Calculated properties

compound	symmetry	system	functional	remark	result
BaCa2Te3	P-3m1, trigonal	-	HSE06 + SOC	-	undoped thermopower S at 900 K with relaxation time inversely proportional to the DOS -9 μV K⁻¹
PbBi4Te7	P-3m1, trigonal	p-type conduction	r²SCAN + SOC	The undoped crystal's own electrons and holes change the coefficient by 10 μV/K or more up to 10¹⁹ per cm³ at 300 K, up to 10²⁰ at 600 K and up to 10²⁰ at 900 K, and the second set's often at heavier doping and lower temperature too. Those values hang on the gap, and on giving electrons and holes the same relaxation time. r2SCAN usually makes a gap too narrow. HSE06 gives these bands a gap of 0.07 eV	absolute Seebeck coefficient S(T = 600 K) at doping level N = 1e+18 cm⁻³ 29 μV K⁻¹
Au2HfTe3	P21/m, monoclinic	-	r²SCAN+rVV10	-	electric field gradient Vzz at Hf -6.65 ×10²¹ V/m²; quadrupole asymmetry parameter for hafnium 0.11; Hf NQCC (absolute value) 542 MHz; maximum hafnium nuclear quadrupole resonance (NQR) frequency 116 MHz
AuAl5Te8	P-42m, tetragonal	Au-197 Moessbauer spectrometry	r²SCAN+rVV10	-	quadrupole splitting (QS) at the Au site -0.29 mm/s; electric field gradient Vzz at Au -2.77 ×10²¹ V/m²; quadrupole asymmetry parameter for gold 0.00